First-principles data

With hybrid DFT (HSE06), we obtain for a neutral Si interstitial in CaPt4Si2 in P42/mnm (relative to the pure elements, supercell of 28 atoms) (remark: doubtful: it includes the strain energy of another functional's geometry) a formation energy of 1.53 eV.